DFT results

compound, space group, system, theory, remark, result
hcp tantalum metal, -, -, PBEsol, -, density of states N(E) averaged over approximately E_F ± 0.2 eV 1.249 states/eV per atom; ⟨v_F⟩ 4.962 10⁵ m/s
In3Ga, Cmmm, -, SCAN, -, density of states N(E) averaged over approximately E_F ± 0.2 eV 0.378 states/eV per atom
tetragonal Zn₃Ge₂, P4/mbm, pressure: 12 GPa, PBEsol, -, density of states N(E) averaged over approximately E_F ± 0.2 eV 0.344 states/eV per atom
rock-salt manganese monoxide, -, -, PBE, not the ground state, density of states N(E) averaged over approximately E_F ± 0.2 eV 0.436 states/eV per atom; ⟨v_F⟩ 3.373 10⁵ m/s; spin polarization ratio near the Fermi energy 44.13 %
tetragonal Ru₂CaBaO₆, I4̄2m, -, r2SCAN, -, density of states N(E) averaged over approximately E_F ± 0.2 eV 0.279 states/eV per atom; spin polarization ratio near the Fermi energy -92.01 %; largest local magnetic moment (spin contribution) 1.406 μB
CoCuIn, P3m1, -, PBE, -, density of states N(E) averaged over approximately E_F ± 0.2 eV 0.734 states/eV per atom
trigonal ordered W₀.₅Mo₀.₅N, P3m1, "(112̄0) biaxial strain, ε_∥ = +1.5%, ε_⊥ = 0", AM05, -, density of states N(E) averaged over approximately E_F ± 0.2 eV 0.677 states/eV per atom; energy relative to the unstrained structure 12.41 meV atom⁻¹; mean in-plane normal stress in the tension-positive convention 10.71 GPa
orthorhombic AlB₃P₄, Imm2, -, GFN1-xTB (tight binding), -, density of states N(E) averaged over approximately E_F ± 0.2 eV 0.133 states/eV per atom
antiperovskite GaFe₃C, -, -, LDA, -, density of states N(E) averaged over approximately E_F ± 0.2 eV 1.025 states/eV per atom; spin polarization ratio near the Fermi energy -48.28 %; largest local magnetic moment (spin contribution) 0.945 μB
hexagonal zinc germanium nitride, P6̄m2, -, vdW-DF-cx, -, density of states N(E) averaged over approximately E_F ± 0.2 eV 0.365 states/eV per atom; ⟨v_F⟩ 3.265 10⁵ m/s
orthorhombic PtTiSiGe, Pmn2₁, -, r2SCAN, -, density of states N(E) averaged over approximately E_F ± 0.2 eV 0.363 states/eV per atom
PbSiGe2, P3m1, -2.25% uniaxial strain along [11-20], PBEsol, -, density of states N(E) averaged over approximately E_F ± 0.2 eV 0.150 states/eV per atom; ⟨v_F⟩ 4.433 10⁵ m/s; energy relative to the unstrained structure 3.804 meV atom⁻¹; applied uniaxial stress (σ > 0 for tension) -1.994 GPa
monoclinic Pt₃CoSi₄, Pm, -, LDA, -, density of states N(E) averaged over approximately E_F ± 0.2 eV 0.267 states/eV per atom
Hf2Ti2Si3Ge, Pm, +5.4% shear strain between [001] and [010], PBE, -, density of states N(E) averaged over approximately E_F ± 0.2 eV 0.293 states/eV per atom; energy relative to the unstrained structure 20.81 meV atom⁻¹; stress in shear 7.497 GPa
Sr2Cu2SiGe, Pmm2, "+2% biaxial strain in the (001) plane, other dimensions held", PBEsol, -, density of states N(E) averaged over approximately E_F ± 0.2 eV 0.568 states/eV per atom; energy relative to the unstrained structure 6.464 meV atom⁻¹; mean in-plane normal stress in the tension-positive convention 2.353 GPa
hexagonal RuWP₂Br₂, P6̄m2, -, PBE, -, density of states N(E) averaged over approximately E_F ± 0.2 eV 1.196 states/eV per atom